First-principles data

BEEF-vdW on rev-vdW-DF2 geometries gives an ordered monolayer of the carboxylic acid C11H5F17O2 (R-COOH → RCOO* + ½ H2, R = 1H,1H,2H,2H-perfluorodecyl) on clean nickel (111) surface (2.4 molecules per nm², 1 per cell) (remark: not checked against measurements) an energy of reaction per attached molecule starting from the unfunctionalised substrate and the gas (negative if downhill) of -1.35 eV and a φ (uncoated substrate) of 5.28 eV.
BEEF-vdW on rev-vdW-DF2 geometries gives an ordered monolayer of the amine C10H6F17N (R-NH2 → RNH2*, R = 1H,1H,2H,2H-perfluorodecyl) on clean gold (111) surface (2.75 molecules per nm², 1 per cell) (remark: not checked against measurements; without the herringbone reconstruction) an energy of reaction per attached molecule starting from the unfunctionalised substrate and the gas (negative if downhill) of -1.09 eV and a φ (uncoated substrate) of 5.37 eV.